DFT results

| Compound | Functional | Interface energy per unit area [J m⁻²] |
|---|---|---|
| TiB₂ contact to AlSb(001) | r²SCAN | 2.06 |
| HfRh contact to GaN(0001) | r²SCAN | 0.94 |
| Cr3Ge on AlGaN2(0001) | r²SCAN | 2.25 |
| CoSi contact to Si(001), with interfacial Te | r²SCAN | 1.61 |
| CoSi contact to AlGaN₂(10-10) | r²SCAN | 2.03 |
| Pd₃Sn contact to 6H-SiC(000-1) | r²SCAN | 0.98 |
| Ti₃Sb contact to ZnTe(110) | r²SCAN | 0.32 |
| HfB₂ contact to β-Ga₂O₃(001) | r²SCAN | 0.11 |